{"compound": "CH2(ads) on Ru(0001) at a preadsorbed 1,5-COD coverage of 1.3 nm⁻²", "system": "1.59 nm² cell, cod: 1,5-cyclooctadiene", "method": "optB88-vdW//rev-vdW-DF2", "remark": "the same calculation in rev-vdW-DF2 missed its lab check on clean surfaces; the clean surface's cell may differ in width", "ΔE_ads relative to the clean surface (positive = weaker adsorption) [eV]": 0.04}
{"compound": "OH adsorbed on the MeCp-precovered Rh(111) surface (1.9 MeCp/nm²)", "system": "1.57 nm² cell", "method": "rev-vdW-DF2", "remark": "this method missed its lab check on clean surfaces; the clean surface's cell may differ in width", "ΔE_ads relative to the clean surface (positive = weaker adsorption) [eV]": -0.01}
{"compound": "CHOH adsorbed on Mo(110) precovered with 1.8 CH2CHCHCH2 per nm²", "system": "1.12 nm² cell", "method": "RPBE//rev-vdW-DF2", "remark": "the same calculation in rev-vdW-DF2 missed its lab check on clean surfaces; an adsorbed state may be short-lived; the layer has a lower arrangement that the search missed", "ΔE_ads relative to the clean surface (positive = weaker adsorption) [eV]": 0.02}